{"compound": "2H-WS₂", "system": "defect pair of tantalum substituting for tungsten and carbon substituting for sulfur (TaW–CS)", "method": "hybrid DFT (HSE06)", "complex binding energy for Fermi energy at the valence band edge (> 0 is attractive) [eV]": -0.21, "complex binding energy for Fermi energy at mid-gap (> 0 is attractive) [eV]": -0.44, "complex binding energy for Fermi energy at the conduction band edge (> 0 is attractive) [eV]": -0.89, "complex binding energy for neutral defects (> 0 is attractive) [eV]": -0.21}
{"compound": "hexagonal Cu1 Gd1 O2(10-12)", "space_group": "P6₃/mmc", "system": "outermost layer half a layer of O, subsurface half a layer of O and CuO", "method": "DFT (r2SCAN)", "occupied surface-state energy relative to the VBM [eV]": 0.11, "surface LUMO depth below the bulk conduction band minimum [eV]": 0.47, "average surface stress (fxx + fyy)/2 (positive in tension) [N/m]": 0.9}
{"compound": "Y2(CN2)3", "space_group": "C2/m", "system": "interstitial Y", "method": "hybrid DFT (HSE06)", "E(3+/2+) - E_VBM [eV]": 1.73, "E_CBM - E(3+/2+) [eV]": 1.84, "E(2+/+) - E_VBM [eV]": 2.93, "E_CBM - E(2+/+) [eV]": 0.64}
{"compound": "β-Si₃N₄", "system": "defect pair of magnesium substituting for silicon and magnesium substituting for silicon (MgSi–MgSi)", "method": "hybrid DFT (HSE06)", "complex binding energy for (Mg_Si–Mg_Si)[2-] formed from Mg_Si[-] + Mg_Si[-] (> 0 is attractive) [eV]": 0.25, "complex binding energy for (Mg_Si–Mg_Si)[3-] formed from Mg_Si[2-] + Mg_Si[-] (> 0 is attractive) [eV]": -0.66}